{"formula": "ruthenium (Ru)", "sg": "R-3m", "case": "(11-20) slab, 5.4 Å film", "xc": "SG4", "DOS within ~0.2 eV of EF [states/eV per atom]": 1.227}
{"formula": "Ti2Ni3Si4", "sg": "Cmce", "case": "(110) slab, 4.7 Å film", "xc": "r2SCAN", "DOS within ~0.2 eV of EF [states/eV per atom]": 0.699}
{"formula": "Li2ZnSi", "sg": "P63/mmc", "xc": "r2SCAN", "DOS within ~0.2 eV of EF [states/eV per atom]": 0.082}
{"formula": "Fe2Si", "sg": "P-3m1", "case": "(11-20) surface, 5.8 Å film", "xc": "HSE06", "DOS within ~0.2 eV of EF [states/eV per atom]": 0.222, "near-EF spin polarization [%]": 3.42, "maximum local spin moment [μB]": 3.146}